Calculated properties

An In atom (bonded to 6 O; 3.91 Å from the defect) at interstitial H (charge -1; as H on metal; nearest metals In at 1.8 Å, Zn at 2.1 Å, In at 2.8 Å, Ga at 3.1 Å and Zn at 3.3 Å) in melt-quenched amorphous InGaZnO4 (quench rate 270 K/ps) was studied in LAK on r2SCAN geometries (remark: such values missed their lab check, which had only other elements; a learned potential made the glass; usually not the lowest form at this charge; includes a lasting rearrangement of the glass), where its ¹¹⁵In nuclear quadrupole coupling constant (C_Q) equals -236 MHz.
Within r2SCAN meta-GGA, an In atom (neighbours O at 2.13, 2.22, 2.24, 2.27 and 2.48 Å; H at 1.74 Å; nearest metal Zn at 3.16 Å; 1.74 Å from the defect) at interstitial H (charge -1; as H on metal; nearest metals In at 1.7 Å, In at 3.1 Å, In at 3.3 Å, Ga at 3.6 Å and Zn at 3.7 Å) in amorphous indium gallium zinc oxide with an atomic ratio of In:Ga:Zn = 3:1:2 (remark: not checked against measurements; a learned potential made the glass; usually not the lowest form at this charge; without the cell's charged background, about 0.2 eV higher per unit of positive charge; with the core hole its sign may differ) is found to have an initial-state In 1s binding energy relative to the average for indium in the defect-free film of -0.09 eV and an In 1s binding energy shift in the initial-state approximation, relative to the same atom without the defect of -0.35 eV.